Simulation summary

Formula	System	Method	Remark	Isotropic hyperfine coupling to arsenic-75 [MHz]	⁷⁵As dipolar hyperfine coupling A_dip (A∥ = A_iso + 2A_dip) [MHz]
GaAs	substitutional Zr impurity at the Ga site, charge 0, spin 1/2, about D2 symmetry, nucleus: As with 4 Ga at 2.44 to 2.45 Å, 6.22 Å from the atom with the most spin, mean of 4 alike	HSE06	the isotropic part lacks core polarization; in a test radical the isotropic part was over 25% off the all-electron value	9.00	0.86